monoclinic zirconium(IV) oxide, N on the O site adjacent to N on the O site, charge -1, spin 1/2, on the O site with 4 Zr at a mean 2.21 Å and the O site with 4 Zr at a mean 2.21 Å, about Ci symmetry, nucleus: Zr with 6 O at 2.07 to 2.27 Å and 1 N at 2.27 Å, 2.27 Å from the atom with the most spin, mean of 2 alike / HSE06 hybrid DFT (remark: this charge is never the stable one) / quadrupole coupling eQVzz/h of ⁹¹Zr: -20.4 MHz / field-gradient asymmetry η: 0.40 / net spin on the atom (in its Voronoi cell): 0.009 electrons / net s spin on the atom (in its PAW sphere): 0.002 electrons / net p spin on the atom (in its PAW sphere): 0.002 electrons / net d spin on the atom (in its PAW sphere): 0.003 electrons
rutile SnO2 in P42/mnm, Os on Sn's site, in its lowest form at each charge / DD-r²SCAN (remark: the supercell may bias an open shell's anisotropy; not checked against measurements) / lowest principal value of the elastic dipole (positive if it expands the crystal) (charge +1, Fermi level at the valence band top): -8.5 eV / middle principal value of the elastic dipole (positive if it expands the crystal) (charge +1, Fermi level at the valence band top): -6.0 eV / highest principal value of the elastic dipole (positive if it expands the crystal) (charge +1, Fermi level at the valence band top): -3.5 eV
Mo((CH3)3CN)2(N(CH3)2)2* dissociating to Mo(CH3C(CH2)(CH3)N)((CH3)3CN)(N(CH3)2)2* + H* on Mo(321) with θ(B) = 16.2 nm⁻², A = 1.67 nm² / harmonic transition-state theory on RPBE//rev-vdW-DF2 (remark: an adsorbed state may be short-lived; the barrier may be far too high, as the path may not begin at the reactant's lowest pose; may be too fast, as any rise to the separated fragments isn't counted) / log10 of the forward rate constant in s⁻¹ (200 °C): 1.9 / log10 of the forward rate constant in s⁻¹ (300 °C): 3.8 / log10 of the forward rate constant in s⁻¹ (400 °C): 5.2
fluorinated β-Ga2O3(010) with 11.6×10¹⁴ F/cm², ligand transfer F* + Si(CH3)3(NMe2) → NMe2* + SiF(CH3)3, which hands NMe2 to a top Ga atom (originally bonded to 3 F and 2 O), cell area 1.37 nm² / rev-vdW-DF2//r²SCAN+rVV10 (remark: r2SCAN+rVV10 missed its lab check on barriers; the surface is metastable, as it has a lower form) / activation barrier (from the adsorbed state): 1.03 eV / transition-state energy (relative to the separated reactants): -0.52 eV / reverse barrier (from the adsorbed products): 0.43 eV
gallium zinc oxide (amorphous, 1 Ga per 1 Zn), Ga atom (bonded to 4 O; 2.46 Å from the defect) at interstitial H (charge -1; as a hydroxyl; nearest metals Zn at 2.2 Å, Ga at 2.5 Å, Zn at 2.5 Å, Zn at 2.7 Å and Ga at 3.0 Å) / r2SCAN meta-GGA (remark: such values missed their lab check; a learned potential made the glass; metals trap two of the electrons) / quadrupole coupling C_Q of ⁷¹Ga: 14.7 MHz / field-gradient asymmetry η: 0.51
monoclinic hafnium(IV) oxide in P2_1/c, In on the Hf site adjacent to Nb on the Hf site, spin state with total moment 1 μB for defect charge +1 and 0 μB for defect charge 0 / DD-r²SCAN (remark: the host also self-traps holes; from an extrapolated curve; such barriers missed their lab check, and real ones can be far lower) / classical capture barrier from the configuration-coordinate curves (hole capture at charge 0): 0.02 eV / Marcus capture barrier (hole capture at charge 0): 0.03 eV
cleavage of the Si–O bond of a Si(OH)2-O unit in the ring cluster Si(OH)2O(SiH2O)4 (modelling SiO2) by H2F3⁻ in aqueous solution, 3 additional explicit H₂O, etchant at 1 mol L⁻¹, associative reaction path / B3LYP-D4/C-PCM (remark: this method missed its lab check) / Gibbs energy rise at 25 °C (between the two points that set ωB97M-V's barrier): 47.2 kJ/mol
wurtzite aluminium nitride, Ge on the Al site adjacent to Hf on the Al site, charge -2, atom: Hf with 4 N at 2.01 to 2.29 Å and 1 Ge at 2.47 Å, part of the defect / HSE06 ΔSCF on r²SCAN geometries (remark: such values missed their lab check, which had only other elements; the frozen core may make Hf's shifts 10 to 20% too large) / core-level Hf 4f binding-energy shift (relative to Hf on Al's site at charge +1): -3.60 eV
α-quartz SiO2 in P3221, Ag on Si's site, net spin 2 μB at charge +1 and 1 μB at charge 0 / DD-r²SCAN (remark: the same atoms are lower as another defect; such values missed their lab check) / relaxation energy (charge +1, from the geometry of charge 0): 1.14 eV / Huang Rhys factor (charge +1, from the geometry of charge 0): 38 / effective phonon energy (charge +1, along the +1/0 configuration coordinate): 23 meV / relaxation energy (charge 0, from the geometry of charge +1): 1.39 eV / Huang Rhys factor (charge 0, from the geometry of charge +1): 44 / effective phonon energy (charge 0, along the +1/0 configuration coordinate): 25 meV
amorphous multicomponent oxide with In, Ga and Zn cations in a mole ratio of 2:1:3, O atom (bonded to 1 In, 1 Ga and 2 Zn; 3.63 Å from the defect) at an O vacancy (charge 0; the missing O was bonded to 1 In and 3 Zn; nearest metals In at 1.4 Å, Zn at 1.9 Å, Zn at 2.0 Å, Zn at 2.2 Å and Zn at 3.2 Å) / r2SCAN meta-GGA (remark: such values missed their lab check; a learned potential made the glass) / quadrupole coupling C_Q of ¹⁷O: -2.22 MHz / field-gradient asymmetry η: 0.62
gallium zinc oxide (amorphous, 1 Ga per 2 Zn), O atom (bonded to 4 Zn; 2.96 Å from the defect) at an O vacancy (charge +2; the missing O was bonded to 4 Zn; nearest metals Zn at 1.9 Å, Zn at 2.1 Å, Zn at 2.4 Å, Zn at 3.0 Å and Zn at 3.3 Å) / LAK on r²SCAN geometries (remark: such values missed their lab check; a learned potential made the glass; the sign means little, as η is near 1) / quadrupole coupling C_Q of ¹⁷O: -0.69 MHz
the reaction CH3OH* + O* → CH3O* + OH* on Ru(0001) precovered with 9.8 O per nm², 1.02 nm² cell / optB88-vdW//rev-vdW-DF2 (remark: the same calculation in rev-vdW-DF2 missed its lab check on clean surfaces' barriers) / activation barrier from the separately adsorbed reactants: 0.40 eV / reverse activation barrier from the separately adsorbed products: 0.10 eV / energy of the transition state less that on the clean surface, both relative to the gas: 0.45 eV
fluorinated (111)-oriented slab of bixbyite In2O3 with 3.4 × 10¹⁴ fluorine atoms per cm², ligand transfer F* + HCl → Cl* + HF, which hands Cl to a top In atom (originally bonded to 3 O and 3 F), cell area 1.78 nm² / transition-state theory on HSE06-D3(BJ)//r²SCAN+rVV10 (remark: r2SCAN+rVV10 missed its lab check on barriers; a barrierless path may exist; the reagent may bind far more strongly at the surface's O) / log10 of the rate constant of crossing the barrier in s⁻¹ (from the adsorbed state, 150 °C): 7.5 / log10 of the rate constant of crossing the barrier in s⁻¹ (from the adsorbed state, 250 °C): 8.2 / log10 of the rate constant of crossing the barrier in s⁻¹ (from the adsorbed state, 350 °C): 8.7
[Ba(C6H4O2)(H2O)6] species in an aqueous medium, distorted dodecahedral, singlet, ligand bound by 2 phenolic O; ligand, in any protonation state: catecholate / B3LYP-D4/C-PCM with no outer waters / shortest bond length from Ba to the ligand's phenolic O: 2.701 Å / longest bond length from Ba to the ligand's phenolic O: 2.725 Å / shortest bond length from Ba to water: 2.801 Å / longest bond length from Ba to water: 2.979 Å
indium zinc oxide (amorphous, 1 In per 5 Zn), In atom (bonded to 6 O; 3.98 Å from the defect) at an O vacancy (charge +2; the missing O was bonded to 4 Zn; nearest metals Zn at 1.9 Å, Zn at 1.9 Å, Zn at 2.1 Å, Zn at 2.3 Å and Zn at 3.4 Å) / r2SCAN meta-GGA (remark: such values missed their lab check, which had only other elements; a learned potential made the glass; includes a lasting rearrangement of the glass; the sign means little, as η is near 1) / quadrupole coupling C_Q of ¹¹⁵In: -69 MHz / field-gradient asymmetry η: 0.90
Al-substituted polar orthorhombic HfO2 with Al on 12.5% of cation sites and 3.12% of the O sites vacant to compensate it, Hf28Al4O62 SQS supercell, one configuration, matched to the polar phase's (111) plane at 0% biaxial strain, own lowest-energy orientation / r²SCAN+rVV10 (remark: not checked against measurements; a more distorted form of the stress-free polar phase is lower) / energy relative to the polar Pca21 film: 0.0 meV per formula unit
indium zinc oxide (amorphous, 1 In per 3 Zn), O atom (bonded to 1 In and 3 Zn; 2.59 Å from the defect) at an O vacancy with one H 3.4 Å away (charge -1; as H on metal; the missing O was bonded to 3 In and 1 Zn; the metals nearest to the vacant site are In at 1.7 Å, Zn at 2.0 Å, Zn at 2.2 Å, Zn at 2.7 Å and Zn at 3.0 Å) / HSE06 on r²SCAN geometries (remark: such values missed their lab check; a learned potential made the glass; it may ionize in a larger cell; metals trap two of the electrons, and in HSE06 such forms are almost never as stable as charge +1) / quadrupole coupling C_Q of ¹⁷O: 3.65 MHz
gaseous MnCp(CO)(PF3), name: carbonyl(cyclopentadienyl)(trifluorophosphine)manganese / ωB97M-V//ωB97X-D3(BJ) / Mn 3d share of the extra electron's orbital in the relaxed anion: 46 % / C 2p share of the extra electron's orbital in the relaxed anion: 25 % / O 2p share of the extra electron's orbital in the relaxed anion: 14 % / P 3p share of the extra electron's orbital in the relaxed anion: 8 % / share of the extra electron's orbital in the relaxed anion that lies outside the free atoms' occupied shells: 5 % / root-mean-square radius of the extra electron's orbital in the relaxed anion: 1.7 Å
amorphous In-Ga-Zn oxide (In:Ga:Zn = 4:1:1), O atom (bonded to 2 In and 1 Zn at 1.88 to 2.10 Å), defect-free, quenched sample 5 / r²SCAN with semicore states (remark: such values missed their lab check; a learned potential made the glass) / quadrupole coupling C_Q of ¹⁷O: 6.14 MHz
clean platinum (111) surface, ordered monolayer of the carboxylic acid C8H8O2 (R-COOH → RCOO* + ½ H2, R = benzyl), Γ = 3.75 molecules nm⁻², 1/cell / rev-vdW-DF2 (remark: this kind of calculation missed its lab check) / monolayer thickness (from the uncoated surface's top atom to the molecules', not counting H): 6.5 Å
amorphous multicomponent oxide with In, Ga and Zn cations in a mole ratio of 1:2:1, O atom (bonded to 2 In, 1 Ga and 1 Zn at 1.99 to 2.23 Å), quenched sample no. 5, free of defects / LAK on r²SCAN geometries (remark: such values missed their lab check; a learned potential made the glass) / quadrupole coupling C_Q of ¹⁷O: 4.64 MHz
a-HfO2 on a-In3GaZn2O8, In atom (bonded to 6 O at 2.14 to 2.37 Å; 2.9 Å from the defect's centre; 2.0 Å into the amorphous In3GaZn2O8 from the interface) at an O vacancy with added H (charge +3; 1.1 Å into the amorphous In3GaZn2O8 from the interface) in a stack / r²SCAN ΔSCF on HSE06 geometries (remark: atoms' shifts narrowly missed their lab check; one small model of the interface; includes a wider rearrangement of the stack; atoms move off their sites; the passivant doesn't stay bonded at the defect) / core-level In 3d binding-energy shift (relative to the same atom without the defect): 0.72 eV
4-layer GaS slab in the AbbA/CaaC/AccA/CaaC stacking order, anion positions in capital letters, lowest atomic plane first / DFT-LDA (remark: not checked against measurements) / valence band maximum relative to the vacuum above: -5.822 eV / conduction band minimum relative to the vacuum above: -4.209 eV
tungsten(IV) selenide, primary knock-on tungsten atom, 2H stacking, 6 Se nearest neighbours, 0 K, 150-atom cell with r2SCAN+rVV10 lattice parameters, initial velocity roughly 3° from [-1010], at 38° to a bond, line of flight passing 1.6 Å from the W atom 2.9 Å ahead, individual trajectory for a 42.8 eV recoil / r²SCAN molecular dynamics / potential energy over the perfect crystal's (at 1060.85 fs): 18.14 eV / potential energy over the perfect crystal's (at 1585.16 fs): 15.58 eV
cubic gallium monophosphide, Si on the Ga site adjacent to Si on the Ga site, global-minimum configuration found for each charge state / DD-r²SCAN (remark: not checked against measurements) / relaxation volume (charge +1, Fermi level at the valence band top): -5.8 Å³ / relaxation volume (charge +1, Fermi level at the conduction band bottom): -8.6 Å³ / slope of the formation energy with tensile biaxial strain in the (001) plane (charge +1, Fermi level at the valence band top, minimum over orientations): -52 meV/% / slope of the formation energy with tensile biaxial strain in the (001) plane (charge +1, Fermi level at the valence band top, maximum over orientations): 82 meV/% / slope of the formation energy with tensile strain under uniaxial stress along [110] (charge +1, Fermi level at the valence band top, minimum over orientations): -93 meV/% / slope of the formation energy with tensile strain under uniaxial stress along [110] (charge +1, Fermi level at the valence band top, maximum over orientations): 41 meV/%
copper in Fm-3m, randomly distributed F_Cu substitutional defects, c = 2.9/100 per lattice site / r²SCAN on PBEsol geometries (remark: many defects may have changed form on relaxing) / rough share of the projected density of states at the Fermi level (on Cu): 99 % / rough share of the projected density of states at the Fermi level (on F): 1 %
Al(hfac)Cl2 adsorbed on Al/Cu-terminated θ-CuAl2(101), hfac: hexafluoroacetylacetonate / rev-vdW-DF2 (remark: the surface itself rearranges) / zero-point energy change on adsorption: -0.04 eV / net Bader charge on the adsorbate: -1.77 e / work function change on adsorption (one adsorbate per 1.88 nm²): 0.58 eV / highest harmonic wavenumber of the adsorbate: 3075 cm-1
VSi2 in P6222, free-standing 2.32 nm thick (0001) film, 11 atomic layers, 300 K, current along [10-10] / PBEsol on rescaled r²SCAN geometries (remark: not checked against measurements) / ballistic conductance per width: 10.9 G₀/nm / ballistic conductance per cross-sectional area: 0.363 ×10¹⁵ S/m² / ratio to the bulk's ballistic conductance per area: 0.856 / ratio to the bulk's conductivity (at the same constant relaxation time): 0.782 / share of the ballistic conductance in the majority spin channel: 49 %
gas-phase ion-pair formation e⁻ + Pt(CO)3(CNMe) → Pt(CO)3⁺ + CNMe⁻ (as loosely held pieces) + e⁻, CNMe: methyl isocyanide / B2GP-PLYP-D3(BJ)//ωB97X-D3(BJ) (remark: not checked against measurements) / thermochemical threshold energy at 0 K: 9.83 eV
elemental silicon in P6_3/mmc, hexagonal-diamond structure, in tension along [2-1-10], other stresses relaxed / r2SCAN meta-GGA / transverse strain (perpendicular to the load and to [0001], at 26.2% tensile strain): -11.5 %
iridium monosilicide in Pnma, La on the Ir site / r2SCAN meta-GGA (remark: not checked against measurements) / solution energy (against bulk La and bulk Ir): 2.84 eV
P_Ru substitutional defect at the coincidence-site interface of RuAl(110) and Ta-terminated WC-structured TaN(0001), 1 solute per 1.51 nm², 6:10 surface unit cell match, twist angle 24.7°, TaN strain 1.6% and -0.5% / r2SCAN meta-GGA (remark: not checked against measurements; an idealized interface, with no sites tried inside the TaN; a lower, rearranged form isn't counted) / segregation energy from a substitutional site in bulk RuAl (negative if bound) (most stable site): -0.79 eV